First-principles data

PBE+D3(BJ) run on PbHg₂SnO₅ (space group P3m1, no. 156) finished: heat of formation = -0.73 eV per atom
PBEsol run on ZnTe (space group P6₃mc, no. 186), (0001)-plane biaxial strain: +2% finished: εzz (z normal to the (0001) plane) = -1.098 %
PET-MAD-S 1.6 (machine-learned potential) run on zinc-blende BeSe (space group F-43m) finished: mean atomic volume = 17.2 Å3/atom
HSE06@PBE run on SnSi₂Ge₃ (space group Cm, no. 8), Imm2 configuration finished: computed band gap = 0.80 eV
PBE run on ordered Ga₀.₅Al₀.₅Sb (space group P4̄m2, no. 115) finished: lattice constant a = 4.407 Å, unit-cell edge length c = 6.206 Å, D_calc = 4.687 g/cc, mean nearest-neighbor separation = 2.695 Å, minimum first-shell coordination distance d_min of Al = 2.695 Å, longest center-to-vertex distance in the Al coordination polyhedron = 2.695 Å
HSE06@PBE run on W2Se3Te (space group P3m1), P3m1 order with 6% unlike pairs finished: computed band gap = 1.14 eV
LDA run on Se (space group Pmma, no. 51), (010)-plane biaxial strain: -0.75% finished: computed band gap = 0.00 eV [experimental value: unstrained Se (grey selenium): band gap = 1.8 eV (300 K)]
r²SCAN run on CdSiBi2 (space group I-42d) (remark: without LO-TO splitting) finished: highest-frequency Γ mode without LO–TO splitting = 298 cm⁻¹